Computed values

Compound  Space group  System  Theory  Remark  Result
film of Au3Y on amorphous HfO2  -  -  r2SCAN  a learned potential made the glass  vacuum work function of the electrode cleaved from the insulator 3.40 eV; work of separation with slabs frozen at the interface geometry 2.12 J/m^2
Pb(001) on V2C(110) (ζ-Fe2N structure)  -  -  r2SCAN+rVV10  -  work of separation W_sep 2.13 J/m^2; adhesion work (no more than twice the surface energy of the metal) 0.933 J/m^2; contact angle 0 °; interlayer distance at the interface 1.76 angstrom
1L TiS3 supported on Mo (110)  -  -  r2SCAN+rVV10 with HSE06 band edges  the sheet didn't stay whole; this method failed a lab check: a barrier's change between two contacts, against spectra  n-type Schottky barrier -0.0743 eV; p-type Schottky barrier 1.19 eV
P41212 TeO2(101) on R-3m YOF(0001), fit 3  -  -  r2SCAN+rVV10  -  work of separation W_sep 0.290 J/m^2; smallest cross-interface atomic separation 2.43 angstrom; dipole-induced potential shift at the interface -0.0159 eV
hexagonal Nb3Te4 (10-10) on rhombohedral LaAlO3 (11-20), fit 2  -  -  r2SCAN+rVV10  -  smallest cross-interface atomic separation 1.92 angstrom; dipole-induced potential shift at the interface 0.471 eV
CsCl-type PrHg (100) on tetragonal InGaAs2 (001) [zincblende (100)]  -  -  r2SCAN+rVV10  this method failed a lab check: work of separation  work of separation W_sep 2.19 J/m^2
Y2Ge  Cmcm, No. 63  -  r2SCAN  the crystal is unstable  −ΔE for reaction with Mg(s) 0.92 eV per Mg atom
ferroelectric orthorhombic ZrO2 (100) covered by rhombohedral NaNO3 (10-14), fit 2  -  -  r2SCAN+rVV10 with HSE06 band edges  -  valence-band offset (NaNO3 minus ZrO2) -0.580 eV; conduction-band offset (NaNO3 minus ZrO2) -0.951 eV
Pnma Ni2Si(101) on P63/mmc PtSn(10-10)  -  -  r2SCAN+rVV10  -  work of separation W_sep 2.34 J/m^2; smallest cross-interface atomic separation 2.45 angstrom; contact potential difference Φ(Ni2Si) − Φ(PtSn) 0.487 eV
cubic BaMoO3 (100) on tetragonal Ga2AsP (001) [zincblende (100)], fit 4  -  -  r2SCAN+rVV10 with HSE06 band edges  this method failed a lab check: a barrier's change between two metals on one substrate  n-type Schottky barrier 0.520 eV; p-type Schottky barrier 1.24 eV
I41/amd Sn(110) on P63/mmc YSF(10-10), fit 3  -  -  r2SCAN+rVV10 with HSE06 band edges  this method failed a lab check: a barrier's change between two metals on one substrate  n-type Schottky barrier 0.969 eV; p-type Schottky barrier 2.56 eV
marcasite-type NiSb2 (010) on tetragonal BaWO4 (001), fit 4  -  -  r2SCAN+rVV10  this method failed a lab check: work of separation  work of separation W_sep 0.288 J/m^2
1L MoSSe (S side down) supported on TiC (100)  -  -  r2SCAN+rVV10 with HSE06 band edges  this method failed a lab check: a barrier's change between two contacts, against spectra  n-type Schottky barrier 0.343 eV; p-type Schottky barrier 1.60 eV
hexagonal NbN (10-12) on tetragonal AgIn5Se8 (001), fit 2  -  -  r2SCAN+rVV10 with HSE06 band edges  this method failed a lab check: a barrier's change between two metals on one substrate  n-type Schottky barrier 0.915 eV; p-type Schottky barrier 0.266 eV
tetragonal Ni3P (110) on trigonal Ag2BaS2 (10-11), fit 2  -  -  r2SCAN+rVV10  -  smallest cross-interface atomic separation 2.30 angstrom; dipole-induced potential shift at the interface 1.53 eV
P-4m2 AlInAs2(100) [zincblende (110)] on P63mc InN(11-20)  -  -  r2SCAN+rVV10  -  work of separation W_sep 1.64 J/m^2; smallest cross-interface atomic separation 1.83 angstrom; dipole-induced potential shift at the interface 0.820 eV
Mn4FeCo3  Immm, No. 71  (001) face  r2SCAN  -  surface energy σ 2.16 J/m^2
Cd2ZnS3  Imm2, No. 44  -  r2SCAN  -  modulus of elasticity in shear 22 GPa; elastic modulus (E) 59 GPa
Pm-3m FeNi3(100) on Fm-3m TiN(100)  -  -  r2SCAN+rVV10  -  work of separation W_sep 2.79 J/m^2; smallest cross-interface atomic separation 1.97 angstrom; contact potential difference Φ(FeNi3) − Φ(TiN) 2.10 eV
1L PtSe2 supported on Cu (100)  -  -  r2SCAN+rVV10  -  unrelaxed interfacial cleavage energy 1.27 J/m^2; equilibrium interlayer distance d_eq 2.23 angstrom; work function Φ of the contact 4.68 eV; E_vac(with sheet) − E_vac(without sheet) 0.220 eV
cubic V3Si (100) on fcc Au (100)  -  -  r2SCAN+rVV10  -  work of separation W_sep 3.48 J/m^2; smallest cross-interface atomic separation 2.56 angstrom; contact potential difference Φ(V3Si) − Φ(Au) -1.48 eV
R-3m RbSmO2(10-14) on I-42d CuInSe2(101)  -  -  r2SCAN+rVV10 with HSE06 band edges  4f levels left out  valence-band offset (RbSmO2 minus CuInSe2) -1.14 eV; conduction-band offset (RbSmO2 minus CuInSe2) 3.00 eV
rhombohedral GeTe (11-20) covered by cubic CdSe (110)  -  -  r2SCAN+rVV10 with HSE06 band edges  -  valence-band offset (CdSe minus GeTe) -1.44 eV; conduction-band offset (CdSe minus GeTe) -0.754 eV
P21/m TaS3(10-1) on Im-3m W(110)  -  -  r2SCAN+rVV10  -  work of separation W_sep 2.11 J/m^2; smallest cross-interface atomic separation 2.29 angstrom; contact potential difference Φ(TaS3) − Φ(W) -0.141 eV